| crystal | space group | system | functional | remark | result |
|---|---|---|---|---|---|
| tetragonal PtSrSi2Ge | I4mm, #107 | - | DFT-PBEsol | - | E_f -0.71 eV per atom |
| tetragonal Zr2CN | P4/mmm, #123 | 1 + 1 superlattice | DFT-PBEsol | - | bulk modulus B0 254 GPa |
| YNi2SiGe | Pma2 | 2 + 2 superlattice | DFT-PBEsol | - | bulk modulus B0 145 GPa |
| trigonal LuYH2ClI3 | P3m1, #156 | 1 + 1 superlattice | DFT (LDA) | - | hole eff. mass (directional harmonic avg.) 1.326 m0 |
| Sr4CdInSi2 | Pmm2 | 1 + 1 superlattice | WC | doubtful: it includes the strain energy of another functional's geometry | E_f -0.46 eV per atom |
| orthorhombic AgCuRb4P2 | Amm2, #38 | 2 + 2 superlattice | DFT-PBEsol | - | E_f -0.29 eV per atom |
| tetragonal ordered HfCuSn0.5Si0.5P | P-4m2, #115 | - | PET-MAD-S 1.6 (machine-learned potential) | - | G_VRH 73.36 GPa; Hill Young's modulus EH 185.1 GPa; elastic stiffness c11 240.6 GPa; elastic stiffness c12 97.03 GPa; elastic stiffness c13 77.20 GPa; elastic stiffness c33 192.6 GPa |
| orthorhombic RuSb | Pnma, #62 | - | BLYP | - | D(E) averaged from about 0.4 eV below to about 0.4 eV above EF 0.870 states/eV per atom |
| CdHgSeS | R3m | 1 + 1 superlattice | DFT (r2SCAN) | - | E_f -0.37 eV per atom |
| rhombohedral Pt2TiSe6 | R-3, #148 | - | HSE06+D3 | - | calculated E_gap 1.10 eV |
| rhombohedral WNbB4 | R3m, #160 | 1 + 1 superlattice | DFT (LDA) | - | D(E) averaged from about 0.4 eV below to about 0.4 eV above EF 0.244 states/eV per atom |
| tetragonal Bi2SnGaAl | P4/mmm, #123 | 2 + 2 superlattice | DFT-PBEsol | - | ρ_calc 8.206 g/cm³; mean NN distance 2.996 Å; a 3.885 Å; length of lattice vector c 33.98 Å; mean bond length at the Ga site for 4-fold coordination 2.747 Å; mean bond length at the Al site for 4-fold coordination 2.747 Å |